Calculated properties

Compound  Space group  experimental value  Theory  Heat of formation [eV atom⁻¹]
magnesium gold hafnium oxide MgAu₂HfO₄  P2/c, no. 13  -  r2SCAN meta-GGA  -2.14
Ir₇As₅Te₂Se₉  P1, no. 1  -  r2SCAN+rVV10  -0.48
cubic double perovskite Ba₂ScTaO₆  -  -  r2SCAN meta-GGA  -3.51
Sb₂S₃  R3̄m, no. 166  Sb2S3 (amorphous, orange): formation enthalpy = -36 kcal/mol, or -0.312 eV/atom (298 K)  HSE06+D3  -0.22
zirconium tin oxide Zr₂SnO₆  P4₂/mnm, no. 136  -  r2SCAN meta-GGA  -3.05
intermetallic RhCu₂Be₃  P4/mmm, no. 123  -  r2SCAN meta-GGA  -0.31
strontium scandium tungsten nitride Sr₂ScW₂N₆  I4/mmm, no. 139  -  r2SCAN meta-GGA  -1.15
CsHg2AuSi2Te6  P2/c  -  r2SCAN+rVV10  -0.24
ordered Ge₀.₃₇₅Si₀.₆₂₅  Pmma, no. 51  -  r2SCAN+rVV10  0.01
iridium palladium antimonide IrPd₃Sb₄  P3̄m1, no. 164  -  r2SCAN meta-GGA  -0.38
ordered TiGe₀.₅Si₁.₅  C222₁, no. 20  -  r2SCAN meta-GGA  -0.47
Mo3Co3N  Fd-3m  -  r2SCAN meta-GGA  -0.14